Simulation summary

argutite (GeO₂), ion: Cu, by: interstitial
functional: the learned potential PET-MAD (on structures that it relaxed and DFT didn't)
migration energy of interstitial copper from a machine-learned potential: 0.21 eV
E_m (Cu_i, 3D, MLIP): 1.76 eV

sodalite-type Al₆Sr₄O₁₂Te, ion: Cu, by: interstitial
functional: the learned potential PET-MAD (on structures that it relaxed and DFT didn't)
migration energy of interstitial copper from a machine-learned potential: 1.63 eV
E_m (Cu_i, 3D, MLIP): 1.63 eV

Al₂MgO₄ spinel [Fd3̄m], ion: Cu, by: interstitial
functional: the learned potential PET-MAD (on structures that it relaxed and DFT didn't)
migration energy of interstitial copper from a machine-learned potential: 0.07 eV
E_m (Cu_i, 3D, MLIP): 0.07 eV

cubic Be₄B₆O₁₂Te [I4̄3m], ion: Cu, by: interstitial
functional: the learned potential PET-MAD (on structures that it relaxed and DFT didn't)
migration energy of interstitial copper from a machine-learned potential: 2.02 eV
E_m (Cu_i, 3D, MLIP): 2.02 eV

hexagonal W₂Ba₃O₉ [P6₃/mmc], ion: Cu, by: interstitial
functional: the learned potential PET-MAD (on structures that it relaxed and DFT didn't)
migration energy of interstitial copper from a machine-learned potential: 1.79 eV

cubic double perovskite WMgBa₂O₆, ion: Cu, by: interstitial
functional: the learned potential PET-MAD (on structures that it relaxed and DFT didn't)
migration energy of interstitial copper from a machine-learned potential: 0.48 eV
E_m (Cu_i, 3D, MLIP): 0.48 eV